Q: What does r2SCAN give for Mn$_3$FeIr$_2$ (space group Amm2, no. 38)?
A: The energy above competing phases is 59 meV/atom and the states at Fermi level is 0.52 per eV per atom.

Q: What does r2SCAN+U give for BiVO$_3$ (space group P2$_1$/c, no. 14)?
A: The energy above competing phases is 57 meV/atom.

Task: estimate the r2SCAN+rVV10 result for ZnSn$_2$Sb$_2$ (space group C2/m, no. 12).
Answer: energy above competing phases 36 meV/atom and states at Fermi level 0.00 per eV per atom

Task: estimate the r2SCAN+rVV10 result for Nb$_3$InBi (space group P4/nmm, no. 129).
Answer: energy above competing phases 30 meV/atom and states at Fermi level 0.62 per eV per atom